Computed values

| Crystal | Space group | Functional | Heat of formation [eV per atom] |
|---|---|---|---|
| triclinic MnTiV₄O₁₄ | No. 2 | r2SCAN+U | -2.38 |
| trigonal TlInTeO₆ | No. 150 | r2SCAN+rVV10 | -1.34 |
| cubic Ti₈CuC₃N₄ | No. 212 | r2SCAN | -1.27 |
| Co2RuO6 | R-3 | r2SCAN+rVV10 | -1.06 |
| CrRuB8 | P21/c | r2SCAN | -0.16 |
| triclinic Zr₁₁VO₂₄ | No. 1 | r2SCAN+U | -3.71 |
| tetragonal Ba₂In₂O₅ | No. 98 | r2SCAN | -2.26 |
| rhombohedral WTeO₆ | No. 148 | r2SCAN | -1.60 |